DFT results

Formula, System, Method, Remark, Result
Nb6/Ti(0001), energetically best arrangement flat on the substrate, DFT (PBEsol), the program warned about an electronic state; the slab's magnetism may be an artefact, "minimum intra-cluster Nb-Nb bond length 2.45 Å; shortest distance to a surface Ti atom 2.48 Å; net Hirshfeld spin moment of the cluster 0.0 μ_B; E_adh, frozen free-cluster reference (positive = bound) 21.69 eV"
3-atom Nb cluster on bare β-Mo₂N(001), energetically best arrangement flat on the substrate, DFT (PBEsol), -, "minimum intra-cluster Nb-Nb bond length 2.51 Å; shortest distance to a surface N atom 2.00 Å; Q_Bader of the cluster 0.86 e; net Hirshfeld spin moment of the cluster 0.0 μ_B; E_adh, frozen free-cluster reference (positive = bound) 11.46 eV"